Computed values

crystal  space group  functional  remark  result
AsCa3P  #14  r2SCAN + spin-orbit coupling  -  magnitude of the valence-band spin splitting 0.00 meV; valence-band spin-splitting constant 0.00 eV Å; spin-orbit-induced spin splitting in the conduction band 0.00 meV; spin-splitting strength α in the conduction band 0.00 eV Å
Y3ScSe6  R-3  r2SCAN+rVV10  -  energy separation between the two highest valence bands 0.00 eV
HfNiS3Sn  #63  r2SCAN+rVV10  -  CBM effective mass 0.57 m₀
Ta3CrGa2C2  P3m1  DFT-r2SCAN  -  Ga 4p orbital occupancy per atom 2.2; Ga 4p-band center vs. E_F (occupied states) -3.46 eV; C 2p orbital occupancy per atom 3.3; C 2p-band center vs. E_F (occupied states) -5.11 eV
Sc4CuZn2Ga  R-3m  DFT-r2SCAN  -  G-modulus 48.8 GPa; elastic modulus 123 GPa; Poisson's ratio σ 0.26; D_calc 5.08 g/cm3; bulk modulus of elasticity 86.4 GPa; universal anisotropy index A^U 1.2
CrKRbS3  #15  r2SCAN+rVV10  -  valence band edge splitting ΔE_v between spin channels 0.09 eV; energy separation between the spin-up and spin-down conduction band minima 1.37 eV
Ba3CrZr2O9  C2/m  r2SCAN+U  -  elastic tensor component C11 298 GPa; elastic tensor component C12 97.1 GPa; elastic tensor component C13 94.6 GPa; elastic tensor component C22 310 GPa; elastic tensor component C23 99.7 GPa; elastic tensor component C33 300 GPa
Ga3Mg4Ni2  #12  DFT-r2SCAN  metallic, and in good metals electrons carry most of the heat  K/G 1.81; P-wave velocity V_P 5.20 km/s; v_t 2.93 km/s; average sound velocity 3.26 km/s; Debye temperature 381 K; lower limit of lattice thermal conductivity 0.95 W m-1 K-1
HfInZr  #107  DFT-r2SCAN  -  heat of formation -0.26 eV atom⁻¹
Sr2Bi3  Immm  r2SCAN+rVV10  -  lightness (L*) 78; a* -3; CIE 1976 b* coordinate 1; chroma C* 3
MgRu5V4  #123  DFT-r2SCAN  -  first-neighbor distance r(V–Ru) 2.48 angstrom; first-neighbor distance r(Mg–Ru) 2.76 angstrom
CaNiSb  #109  DFT-r2SCAN  -  Fermi-level density of states 0.47 per eV per atom
CoSe2Te  #12  DFT-r2SCAN  -  Co 3d projected DOS at the Fermi level (states/eV per Co atom) 0.30; Te 5s projected DOS at the Fermi level (states/eV per Te atom) 0.023; Te 5p projected DOS at the Fermi level (states/eV per Te atom) 0.97; Se 4p projected DOS at the Fermi level (states/eV per Se atom) 0.098
Ag3S6Sc2Y  #12  DFT-r2SCAN  -  m_e* (23° from [101]) 0.95 m₀; conduction-band effective mass along b 1.6 m₀; m_e* (6° from [10−1]) 4.9 m₀
YZrBi  P4/nmm  DFT-r2SCAN  -  average spin moment m_s per Y site including the moments it induces 0.32 μ_B; average spin moment m_s per Zr site including the moments it induces 0.19 μ_B
Al4BaEuO8  #162  DFT-r2SCAN  -  magnetization M 0.50 Bohr magnetons per atom
BiSc2Te  #160  r2SCAN+rVV10  -  elastic tensor component C11 104 GPa; elastic tensor component C12 36.9 GPa; elastic tensor component C13 47.8 GPa; elastic tensor component C33 115 GPa; elastic tensor component C44 44.0 GPa; elastic tensor component C14 -9.8 GPa
BCsLi2S3  #62  DFT-r2SCAN  -  bulk modulus B 24 GPa
Ir2MgSn2  #164  DFT-r2SCAN  -  Fermi-level DOS including spin-orbit effects 0.39 per eV per atom
SrAg2SiSe2S2  C2  DFT-r2SCAN  -  silicon electric field gradient (V_zz) 1.04 ×10²¹ V/m²; asymmetry parameter η of the Si EFG tensor 0.49; selenium electric field gradient (V_zz) 22.2 ×10²¹ V/m²; asymmetry parameter η of the Se EFG tensor 0.72; sulfur electric field gradient (V_zz) 9.57 ×10²¹ V/m²; asymmetry parameter η of the S EFG tensor 0.66
Pt2Y4Zn5  #10  DFT-r2SCAN  -  volume 21.2 Å3/atom
Cs2NiF6  Fm-3m  r2SCAN+U  -  bulk modulus B 20 GPa
Zr3Cu4Si6  I4/mmm  DFT-r2SCAN  -  Zr 4d projected DOS at the Fermi level (states/eV per Zr atom) 0.42; Cu 3d projected DOS at the Fermi level (states/eV per Cu atom) 0.061; Si 3p projected DOS at the Fermi level (states/eV per Si atom) 0.15
AlRhSc2  #216  DFT-r2SCAN  -  electron density-of-states effective mass 8.9 m₀; 300 K effective density of conduction-band states N_C 6.7e+20 cm^-3; splitting between the lowest and second-lowest conduction bands 0.11 eV; m_h 0.85 m₀; density-of-states mass m_d* for holes 3.4 m₀; N_V (300 K) 1.5e+20 cm^-3